First-principles data

Task: estimate the PBE0-D3(BJ) result for the gas-phase reaction GeCl3I → GeCl3 + I.
Answer: Ge-I bond length to the leaving ligand in the reactant 2.476 Å, summed Wiberg-Mayer bond order to the departing ligand 0.97, relaxed force constant (1/compliance constant) of the scissile bond 186 N/m, QTAIM charge of the leaving ligand in the reactant -0.23 e and non-ZPE-corrected dissociation energy to fragments in their unrelaxed geometries 274 kJ/mol

Q: What does PBE0-D3(BJ) give for the gas-phase reaction GeI4 → GeI3 + I?
A: The Ge-I bond length to the leaving ligand in the reactant is 2.504 Å, the summed Wiberg-Mayer bond order to the departing ligand is 0.94, the relaxed force constant (1/compliance constant) of the scissile bond is 165 N/m, the QTAIM charge of the leaving ligand in the reactant is -0.26 e and the non-ZPE-corrected dissociation energy to fragments in their unrelaxed geometries is 248 kJ/mol.